First-principles data

Calculations on RuO4 adsorbed on a full inhibitor layer of 1-hexyne (bound by BuCCH → C6H9* + ½ H2; 5.6 per nm²) on TiN (100), bare (surface cell area 1.78 nm²) with rev-vdW-DF2//r2SCAN+rVV10 (remark: not checked against measurements; it binds more strongly between the inhibitors; its electronic state is in doubt; the adsorbed precursor is ionized, so this holds only at about one per cell) yield a molecular adsorption energy (negative if bound) of -0.69 eV.
With r2SCAN+rVV10, we obtain for the reaction Hf(OtBu)4 → Hf(OtBu)3* + OtBu* (Hf(OtBu)4 = tetrakis(tert-butoxo)hafnium) at a full inhibitor layer of butanethiol (bound by BuSH → C4H9S* + ½ H2; 6.1 per nm²) on bare W(110) (1.48 nm² cell) (remark: not checked against measurements; a surface atom is drawn up, over an unknown barrier; from a constrained structure, not a true saddle) a ΔE$_{TS}$ (vs. separated reactants) of 9.51 eV, a ΔE‡ (from the adsorbed state) of 10.13 eV and a change in transition-state energy due to the inhibitor (inhibited − uninhibited, most favorable site on each) of 12.42 eV.
With HSE06-D3(BJ)//r2SCAN+rVV10, we obtain for MoF6 adsorbed on H-terminated Si$_{0.5}$Ge$_{0.5}$(100)-(2×1) (one H per dimer atom) (surface cell area 1.22 nm²) (remark: not checked against measurements; an electron probably moves on adsorption; its electronic state is in doubt; one random arrangement of the alloy) a molecular adsorption energy (negative if bound) of -0.58 eV.
With rev-vdW-DF2//r2SCAN+rVV10, we obtain for the reaction Ru(tmm)(CO)3 → RuC6H6O2* + CO* (Ru(tmm)(CO)3 = tricarbonyl(trimethylenemethane)ruthenium) on Mo(110)-(2×1)-O (0.5 ML, threefold hollow sites) (surface cell area 1.12 nm²) (remark: not checked against measurements) a reaction energy with the products still adsorbed, referenced to the separated reactants of -0.90 eV.
Calculations on the reaction Ru(EtCp)* + H2 → RuH* + EtCpH on Cu2O(100) with 5.6 bridging OH per nm² (a model of copper's native oxide), carrying the product of O-H* + Ru(EtCp)(dmpd) → O-Ru(EtCp)* + Hdmpd (1.43 nm² cell, gas at 10 Pa) with transition-state theory on r2SCAN+rVV10 (remark: not checked against measurements; a spin crossing wasn't calculated; the precursor's own reaction is doubtful) yield an Arrhenius activation energy of the reaction from the adsorbed state at 250 °C of 0.96 eV, a log10 of the prefactor of the reaction from the adsorbed state in s⁻¹ at 250 °C of 10.4, a log10[k(250 °C)/s⁻¹] for the adsorbed precursor state reacting of 1.1, a common logarithm of the rate coefficient for the reverse process (per second) at 250 °C of 5.3 and a log10 of the forward turnover frequency in s⁻¹ at 250 °C, neglecting the reverse reaction of -6.7.
With r2SCAN+rVV10, we obtain for the reaction Mo(PhEt)2 → C16H19Mo* + H* (by C-H scission; Mo(PhEt)2 = bis(ethylbenzene)molybdenum) on pristine Cu(111) (surface cell area 1.48 nm²) (remark: this method missed its lab check on barriers; crowded by its periodic images; the adsorbed molecule is an ion; the path was followed in a higher electronic state; the saddle may be that of another motion) a ΔE‡ (from the adsorbed state) of 1.61 eV.
With ωB97M-V//r2SCAN+rVV10, we obtain for the reaction O-H* + Mn(EtCp)2 → O-Mn(EtCp)* + EtCpH (Mn(EtCp)2 = bis(ethylcyclopentadienyl)manganese) on model SiOCH: methylated a-SiO$_2$, 2.8 Si-CH$_3$ nm⁻², 1.4 OH nm⁻² (surface cell area 1.45 nm²) (remark: r2SCAN+rVV10 missed its lab check on barriers; one patch of a glass that a learned potential made; the gas's spin state is unsure; the slab may have a lower form) a ΔE$_{TS}$ (vs. separated reactants) of -0.57 eV.
With r2SCAN+rVV10, we obtain for the reaction Si-H* + Mo(NtBu)2(NMe2)2 → Si-Mo(NtBu)2(NMe2)* + HNMe2 (Mo(NtBu)2(NMe2)2 = bis(tert-butylimido)bis(dimethylamido)molybdenum) on silicon (100) surface, 2×1 dimer reconstruction, with one hydrogen atom on each dimer atom (surface cell area 2.36 nm²) (remark: not checked against measurements) a net reaction energy with reactants and products at infinite separation of -0.42 eV.
With HSE06-D3(BJ)//r2SCAN+rVV10, we obtain for the reaction HfCl4 → HfCl3* + Cl* on a-HfO$_2$ (F coverage: 6.7 nm⁻²) (surface cell area 1.19 nm²) (remark: not checked against measurements; one patch of a glass that a learned potential made; the slab has a lower form) a reaction energy with the products still adsorbed, referenced to the separated reactants of -2.06 eV.
With optB88-vdW//r2SCAN+rVV10, we obtain for H2 adsorbed on amorphous Al2O3 with 7.2 OH per nm², carrying the product of O-H* + RuCpEt(CO)2 → O-RuEt(CO)2* + CpH (surface cell area 1.11 nm²) (remark: not checked against measurements; one patch of a glass that a learned potential made; the precursor's own reaction is doubtful; the slab has a lower form) a molecular adsorption energy (negative if bound) of -0.08 eV.
Calculations on tricarbonyl(trimethylenemethane)ruthenium adsorbed on germanium (100) surface, 2×1 dimer reconstruction, with one hydrogen atom on each dimer atom (10 Pa gas pressure, 1.28 nm² cell) with transition-state theory on r2SCAN+rVV10 (remark: not checked against measurements) yield a log10 of the equilibrium site occupancy (fraction of sites) by the intact molecule at 250 °C, neglecting reactions of -9.6.
With transition-state theory on r2SCAN+rVV10, we obtain for tricarbonyl(trimethylenemethane)ruthenium adsorbed on a full inhibitor layer of butylphosphonic acid (bound by BuPO3H2 → PC4H10O3* + ½ H2; 5.4 per nm²), less one molecule per cell, on bare Co(0001) (1.47 nm² cell, gas at 10 Pa) (remark: not checked against measurements; with estimated vibrations) a log10 of the equilibrium site occupancy (fraction of sites) by the intact molecule at 250 °C, neglecting reactions of -9.2.
Calculations on an inhibitor layer of butanethiol (bound by BuSH → C4H9S* + ½ H2) on (2×2)-O/Ru(0001) with 1/4 ML of O at hcp sites (surface cell area 1.76 nm²) with r2SCAN+rVV10 (remark: this method missed its lab check on layers' densities and losses) yield a saturation coverage, until sites run out or further molecules gain over 1.6 eV less than the first of 5.7 molecules per nm².
Calculations on bis(ethylcyclopentadienyl)ruthenium adsorbed on a full inhibitor layer of butylphosphonic acid (bound by BuPO3H2 + OH* → PC4H10O3* + H2O; 3.4 per nm²), less one molecule per cell, on amorphous MoO3 with 4.1 OH per nm² (a model of molybdenum's native oxide) (1.46 nm² cell) with r2SCAN+rVV10 (remark: not checked against measurements; may be too low, as electrons probably enter the slab's coarsely sampled conduction band; one patch of a glass that a learned potential made; the reference layer relaxed to a lower form) yield a molecular adsorption energy (negative if bound) of -1.07 eV.
With r2SCAN+rVV10, we obtain for the reaction O-H* + Hf(NMe2)4 → O-Hf(NMe2)3* + HNMe2 (Hf(NMe2)4 = tetrakis(dimethylamido)hafnium) at a full inhibitor layer of butylphosphonic acid (bound by BuPO3H2 + OH* → PC4H10O3* + H2O; 1.4 per nm²) on amorphous WO$_3$ with an OH density of 4.1 nm⁻², as a model of native W oxide (surface cell area 1.46 nm²) (remark: not checked against measurements; may be too low, as electrons probably enter the slab's coarsely sampled conduction band; one patch of a glass that a learned potential made) a reaction energy with the products still adsorbed, referenced to the separated reactants of -2.33 eV and a net reaction energy with reactants and products at infinite separation of -1.74 eV.
Calculations on tricarbonyl(trimethylenemethane)ruthenium adsorbed on a full inhibitor layer of aniline (bound by aniline → C6H6N* + ½ H2; 3.4 per nm²), less one molecule per cell, on bare WC(0001) with W termination (surface cell area 0.88 nm²) with optB88-vdW//r2SCAN+rVV10 (remark: not checked against measurements; the layer has a lower form) yield a molecular adsorption energy (negative if bound) of -1.70 eV.
With transition-state theory on HSE06-D3(BJ)//r2SCAN+rVV10 (no better than guessing on published processes), we obtain for the initial uptake of bis(acetylacetonato)dioxomolybdenum with no inhibitor on Si(100)-(2×1), with one H on each dimer atom versus amorphous Si3N4 with 4.3 NH2 and 4.3 NH per nm² (gas-phase precursor at a pressure of 10 Pa) (remark: r2SCAN+rVV10 missed its lab check on sticking probabilities; first steps on ideal surfaces, not a film's selectivity; one patch of a glass that a learned potential made; the slab has a lower form; this approach missed its lab check on selectivity; uptake on Si3N4 may be too low) a base-10 logarithm of the ratio of uptake rates on H-passivated Si versus Si$_3$N$_4$ at 150 °C of -4.4, a base-10 logarithm of the ratio of uptake rates on H-passivated Si versus Si$_3$N$_4$ at 250 °C of -4.4 and a base-10 logarithm of the ratio of uptake rates on H-passivated Si versus Si$_3$N$_4$ at 350 °C of -3.7.
With rev-vdW-DF2//r2SCAN+rVV10, we obtain for the reaction N-H* + RuCp2 → N-Ru(C5H5)* + CpH (RuCp2 = bis(cyclopentadienyl)ruthenium) on amorphous Si3N4 with 4.3 F and 4.3 NH per nm² (1.16 nm² cell) (remark: not checked against measurements; its edge-sharing tetrahedra may be unusually reactive; one patch of a glass that a learned potential made; the slab has a lower form) a reaction energy with the products still adsorbed, referenced to the separated reactants of 0.74 eV, a net reaction energy with reactants and products at infinite separation of 2.48 eV and a desorption energy of the gaseous by-product of 1.74 eV.